First-principles data

| formula | space group | theory | remark | alloy formation enthalpy from the Cmmm parent compounds YSc₃N₄ and YAl₃N₄ [meV per atom] |
|---|---|---|---|---|
| YScAl2N4 | Cmmm | PBEsol | doubtful: the cell and its end members may not have kept one structure | 158.4 |